Computed values

compound & case & functional & remark & unpaired electrons (charge +1) & unpaired electrons (charge 0) \\
\hline
sapphire (alumina) & Cl$_{O}$ center & r²SCAN with HSE06 band edges & further charges may be stable & 0.00 & 1 \\